First-principles data

C diffusion along the Σ3 (111)[1-10] symmetric tilt grain boundary in fcc Cu was studied in DFT (r2SCAN) (remark: this method missed its lab check), where its segregation energy, E$_{seg}$, with respect to the most stable bulk site in Cu (negative for attraction) equals -0.04 eV.